Calculated properties

DFT-PBEsol predicts that YZr4N4 (I4/m) has a ρ(300 K) for 8 nm × 8 nm wire of 33.6 μΩ-cm. DFT-PBEsol gives cubic In5ZnS8 (F-43m, cubic) a ρ(300 K) for 8 nm × 8 nm wire of 96.7 μΩ-cm.